crystal  space group  theory  remark  magnetic moment [Bohr magnetons per atom]
Sn(AsF$_6$)$_2$  P2$_1$3  DFT-r2SCAN  -  0.00
Sc2Mg13Si  P21/m  DFT-r2SCAN  -  0.00
Tm$_2$ZrNi$_2$  P-1  DFT-r2SCAN  4f moments left out  0.00
MnFe$_5$Ge$_3$  P-31m  DFT-r2SCAN  the magnetic order is undecided  1.25
marcasite-type RuTe2  Pnnm  r²SCAN+rVV10  -  0.00
Mo$_4$NiC$_2$  I4/mmm  DFT-r2SCAN  -  0.00
CaFe$_3$B$_2$  P6/mmm  DFT-r2SCAN  -  0.00
Co$_3$IrPt$_4$  P-3m1  DFT-r2SCAN  -  0.00